Calculations on YScMg₂Ag₄ (R3̄m, #166) with r2SCAN yield an interband ε2 (0.5 eV) of 93, an interband ε2 (0.75 eV) of 35, an interband ε2 (1 eV) of 17, an interband ε2 (1.25 eV) of 11, an interband ε2 (1.5 eV) of 8.8 and an interband ε2 (2 eV) of 6.9.
With r2SCAN, we obtain for ScZn₃ (Fm3̄m, #225) an interband ε2 (0.5 eV) of 4.2, an interband ε2 (0.75 eV) of 6.9, an interband ε2 (1 eV) of 8.5, an interband ε2 (1.25 eV) of 11, an interband ε2 (1.5 eV) of 17 and an interband ε2 (2 eV) of 22.
With r²SCAN+rVV10, we obtain for La₃ZnO (Cmcm, #63) an interband ε2 (0.5 eV) of 65, an interband ε2 (0.75 eV) of 47, an interband ε2 (1 eV) of 46, an interband ε2 (1.25 eV) of 37, an interband ε2 (1.5 eV) of 29 and an interband ε2 (2 eV) of 16.
With r2SCAN, we obtain for Ta₂Fe₃Ge (P6₃/mmc, #194) an interband ε2 (0.5 eV) of 71, an interband ε2 (0.75 eV) of 58, an interband ε2 (1 eV) of 54, an interband ε2 (1.25 eV) of 39, an interband ε2 (1.5 eV) of 30 and an interband ε2 (2 eV) of 22.
Calculations on ZnIn₂Ga₃ (Cm, #8) with r2SCAN yield an interband ε2 (0.5 eV) of 136, an interband ε2 (0.75 eV) of 95, an interband ε2 (1 eV) of 87, an interband ε2 (1.25 eV) of 74, an interband ε2 (1.5 eV) of 50 and an interband ε2 (2 eV) of 28.
Calculations on Zr4MoPd3 (P4/mmm) with r2SCAN yield an interband ε2 (3 eV) of 12 and an interband ε2 (5 eV) of 13.
With r2SCAN, we obtain for Zn₃Al (Pmmm, #47) an interband ε2 (3 eV) of 11 and an interband ε2 (5 eV) of 1.5.
Calculations on MgGaN (P4/nmm, #129) with r2SCAN yield an interband ε2 (3 eV) of 3.9 and an interband ε2 (5 eV) of 7.5.